DFT results

| formula | symmetry | theory | remark | formation energy from the elements [eV/atom] | measured |
|---|---|---|---|---|---|
| TaWMo4 | Cmmm | TM | - | -0.10 | - |
| Ge₃Pd₃Ti₂W | No. 38 | HSE | - | -0.51 | - |
| Cd₂Li₂Rb₂SSe₃ | No. 5 | LDA | doubtful: it includes the strain energy of another functional's geometry | -1.06 | - |
| O₅Sr₂Zn₃ | No. 71 | GGA-PBEsol | - | -1.94 | - |
| Cd₂MgO₄Zn | No. 74 | r²SCAN | - | -1.70 | - |
| Ga₂KNaSi₂ | No. 99 | HSE | doubtful: it includes the strain energy of another functional's geometry | -0.02 | - |
| In₅LaRu | No. 123 | HSE | - | -0.44 | - |
| CdMgSeTe₂Zn | No. 5 | GGA-PBEsol | - | -0.62 | - |
| Ag₄NbPt | No. 216 | AM05 | - | 0.33 | - |
| Pb4Zr3O10 | I4/mmm | r2SCAN+rVV10 | - | -2.51 | - |
| Al₅AsPSb₃ | No. 44 | r²SCAN | - | -0.39 | - |
| CGe₅ | No. 44 | GGA-PBEsol | - | 0.30 | - |
| Ag₂CdSe₄Sn | No. 6 | HSE | - | -0.39 | Ag2CdSe4Sn (orthorhombic, Cmc21): formation enthalpy = -300.8 kJ/mol (298 K, EMF) |
| TiMo2Cu | F-43m | r²SCAN | - | 0.07 | - |
| Ti2VNi | P4/mmm | OFR2 | - | -0.19 | - |
| strontium aluminum niobate (Sr₂AlNbO₆) | No. 225 | MACE-MPA-0+D3(BJ) (machine-learned potential) | - | -3.21 | - |
| Al₄AsSb₃ | No. 25 | PET-OMat-S (machine-learned potential) | - | -0.21 | - |
| HgPb₂Se₅Sn₂ | No. 8 | LAK | doubtful: it includes the strain energy of another functional's geometry | -0.41 | - |
| Co₃Pt₃Ru₃Ta₂V | No. 2 | r2SCAN+rVV10 | - | -0.35 | - |
| GeO₄Si | No. 1 | r2SCAN+D3(BJ)-ATM | doubtful: it includes the strain energy of another functional's geometry | -2.39 | - |
| AlBNAs | Amm2 | r2SCAN+D3(BJ) | - | -0.65 | - |
| W2RuPt | P4/mmm | LDA | - | -0.19 | - |
| Al₃Fe₅ | No. 229 | RPA@PBEsol | doubtful: it includes the strain energy of another functional's geometry | -0.18 | - |
| BaSr₃Zn₂ | No. 99 | BEEF-vdW | - | -0.18 | - |
| NbWCuAl3 | R3m | PET-OMAD-S (machine-learned potential) | - | -0.24 | - |
| AuFr₂I₆Mo | No. 225 | r²SCAN | - | -0.94 | - |
| CaC6 | R-3m | HSE | - | -0.07 | - |
| CuV | No. 221 | OFR2 | - | 0.28 | - |
| InGa5ScP7 | R3m | GGA-PBEsol | - | -0.42 | - |
| AsHfPTa | No. 186 | PET-OMat-S (machine-learned potential) | - | -0.84 | - |
| Cl₄ORbV | No. 5 | GGA-PBEsol | - | -1.66 | - |
| CaCo₂GaSi | No. 107 | GGA-PBEsol | - | -0.49 | - |